Computed values

formula; space group; system; functional; remark; result
orthorhombic tungsten digermanide; Pnma, orthorhombic; (001) surface, Ge-terminated, with Ge beneath; r2SCAN; -; half the trace of the surface stress tensor (tensile positive) 5.4 N/m
orthorhombic strontium magnesium fluoride; Cmc21, orthorhombic; -; r²SCAN with HSE06 band edges; only lower bounds; n-type doping limit below the CBM 0.59 eV
rhombohedral CrTi3S6; R-3, rhombohedral; (10-10) surface, CrTi3S6-terminated, with CrTi3S6 beneath; r2SCAN; -; half the trace of the surface stress tensor (tensile positive) -0.3 N/m
tetragonal ordered Mg0.5Cd0.5Te; I-42d, tetragonal; (001) surface, terminated by Cd (out of MgCd), with 2 Te beneath, from the bulk band edges; HSE06; -; CBM depth below vacuum 3.44 eV
C2H2F3KO4S; P21/c; (100) surface, ending in F over F and H, from the bulk band edges; r²SCAN+rVV10; -; valence band maximum below the vacuum level 7.18 eV
rhombohedral ordered SrSe0.75S0.25; R-3m, rhombohedral; bromine dopant on a selenium site (BrSe), Wyckoff position 6c at (0, 0, 0.25), growth conditions giving the defect its lowest formation energy; r²SCAN+rVV10 with HSE06 band edges; -; defect formation energy at mid-gap -1.40 eV
orthorhombic CaAlO(BO3); Ccc2, orthorhombic; fluorine dopant on an oxygen site (FO), 8d site (0.03, 0.23, 0.02), growth conditions most favorable to the defect; r²SCAN with HSE06 band edges; further charges may be stable; "formation energy in the +1 charge state with the Fermi level at the valence band maximum -2.70 eV; formation energy in the -1 charge state with the Fermi level at the valence band maximum 8.47 eV"
monoclinic Gd2MoO6; -; (100) surface, O-terminated, with O and Gd beneath; r2SCAN; -; shift of the outer O atoms toward the vacuum, relative to the slab midplane 0.01 Å
La2N; P-3m1; -; r²SCAN+rVV10; -; "layer exfoliation energy 85.8 meV/Å^2; E_exf 339 meV/atom; Fermi-level DOS of the isolated layer 1.05 per eV per atom; monolayer WF 3.65 eV; single-layer thickness (outermost atoms, center to center) 2.78 Å"
monoclinic calcium metavanadate; C2/m, monoclinic; vanadium-on-calcium antisite defect; r²SCAN with HSE06 band edges; -; "ε(0/−1) − Ev 3.73 eV; Ec − ε(0/−1) 0.77 eV"
monoclinic ZrTa2Te6; C2/m, monoclinic; -; r²SCAN+rVV10; -; "single-layer thickness (outermost atoms, center to center) 3.63 Å; strain ε of the layer when freed from the bulk 0.0 %; layer-to-layer distance in the crystal 6.85 Å; shortest interlayer contact 3.86 Å"
α-quartz silica; P3221, trigonal; zirconium dopant on a silicon site complexed with copper in an interstitial position (Zr_Si–Cu_i); PBE0; -; ε(+2/+1) − Ev 1.87 eV
monoclinic Sc5SiO5; C2/m, monoclinic; (20-1) surface, terminated by half a layer of Sc, with O beneath; r2SCAN; -; vacuum work function 4.70 eV
trigonal LaCrTeO6; P-31c, trigonal; neutral vacancy on the oxygen sublattice (VO), oxygen-rich environment; r²SCAN+U; -; formation enthalpy 3.72 eV
cubic FeCo; Fd-3m, cubic; (111) surface, Fe-terminated, with Co beneath; r2SCAN; -; half the trace of the surface stress tensor (tensile positive) 2.4 N/m
tetragonal Na5Pr4Si4O16F; I-4, tetragonal; vacancy on the silicon sublattice (VSi); r²SCAN with HSE06 band edges; 4f levels left out; "ε(0/−1) − Ev 2.61 eV; Ec − ε(0/−1) 3.63 eV; ε(−1/−2) − Ev 2.78 eV; Ec − ε(−1/−2) 3.46 eV; ε(−2/−4) − Ev 3.34 eV; Ec − ε(−2/−4) 2.90 eV"